First-principles data

Q: What does r2SCAN give for an O atom (bonded to 1 In and 3 Zn; 2.72 Å from the defect) at interstitial H (charge -1; as a hydroxyl; nearest metals Zn at 2.3 Å, Zn at 2.4 Å, Ga at 2.7 Å, Zn at 2.9 Å and Ga at 3.0 Å) in In-Ga-Zn oxide (amorphous, 2:1:3 metal atomic ratio) (remark: such values missed their lab check; a learned potential made the glass; it may ionize in a larger cell; metals trap two of the electrons, and in HSE06 such forms are almost never as stable as charge +1)?
A: The ¹⁷O C_Q is 4.94 MHz and the quadrupole asymmetry parameter η is 0.30.

Q: What does r2SCAN give for an O atom (of a hydroxyl; neighbours Ga at 1.95 Å (which has 5 O), In at 2.21 Å (5 O); H at 0.985 Å; 0.98 Å from the defect) at interstitial H (charge -1; as a hydroxyl; nearest metals Ga at 2.4 Å, Ga at 2.6 Å, In at 2.6 Å, Ga at 2.7 Å and In at 3.0 Å) in amorphous In-Ga-O with In:Ga = 1:2 (remark: such values missed their lab check; a learned potential made the glass; metals trap two of the electrons, and in HSE06 such forms are almost never as stable as charge +1; the sign means little, as η is near 1)?
A: The ¹⁷O C_Q is 5.16 MHz and the quadrupole asymmetry parameter η is 0.92.

Task: estimate the r2SCAN result for an O atom (bonded to 1 In and 3 Ga at 1.85 to 2.24 Å) in In-Ga-Zn oxide (amorphous, 1:4:1 metal atomic ratio) (defect-free, melt-quenched sample 8) (remark: such values missed their lab check; a learned potential made the glass).
Answer: ¹⁷O C_Q 1.82 MHz and quadrupole asymmetry parameter η 0.30

Q: What does HSE06 on r²SCAN geometries give for an O atom (bonded to 1 In and 2 Ga; 3.30 Å from the defect) at interstitial H (charge +1; as a hydroxyl; nearest metals In at 2.5 Å, In at 2.7 Å, In at 2.7 Å, In at 2.8 Å and In at 2.9 Å) in amorphous In-Ga-O with In:Ga = 2:1 (remark: such values missed their lab check; a learned potential made the glass)?
A: The ¹⁷O C_Q is 5.61 MHz.

Task: estimate the LAK on r²SCAN geometries result for an O atom (bonded to 3 Ga; to 2 Ga and 1 Zn without the defect; 3.83 Å from the defect) at an O vacancy holding one H (charge -1; as H on metal; the missing O was bonded to 2 Ga and 1 Zn; nearest metals Ga at 1.4 Å, Ga at 1.8 Å, Zn at 2.8 Å, Ga at 3.2 Å and Ga at 3.3 Å) in amorphous Ga-Zn-O with Ga:Zn = 5:1 (remark: such values missed their lab check; a learned potential made the glass; metals trap two of the electrons; the sign means little, as η is near 1).
Answer: ¹⁷O C_Q 4.76 MHz

Q: What does HSE06 on r²SCAN geometries give for an O atom (bonded to 3 Ga at 1.83 to 1.91 Å) in amorphous In-Ga-O with In:Ga = 1:5 (defect-free, melt-quenched sample 4) (remark: such values missed their lab check; a learned potential made the glass)?
A: The ¹⁷O C_Q is 5.22 MHz.

Task: estimate the HSE06 on r²SCAN geometries result for an O atom (bonded to 3 In and 1 Ga; 3.22 Å from the defect) at an O vacancy (charge 0; the missing O was bonded to 1 In, 2 Ga and 1 Zn; nearest metals Ga at 1.8 Å, In at 1.8 Å, Zn at 2.5 Å, Ga at 2.5 Å and Ga at 3.5 Å) in In-Ga-Zn oxide (amorphous, 3:2:1 metal atomic ratio) (remark: such values missed their lab check; a learned potential made the glass).
Answer: ¹⁷O C_Q 2.39 MHz

Q: What does r2SCAN give for an O atom (bonded to 1 Ga and 2 Zn; 3.04 Å from the defect) at interstitial H (charge -1; as a hydroxyl; nearest metals Zn at 2.4 Å, Zn at 2.4 Å, Zn at 2.4 Å, Zn at 2.7 Å and Ga at 2.9 Å) in amorphous Ga-Zn-O with Ga:Zn = 1:2 (remark: such values missed their lab check; a learned potential made the glass; it may ionize in a larger cell; metals trap two of the electrons, and in HSE06 such forms are almost never as stable as charge +1; includes a lasting rearrangement of the glass)?
A: The ¹⁷O C_Q is 5.45 MHz and the quadrupole asymmetry parameter η is 0.18.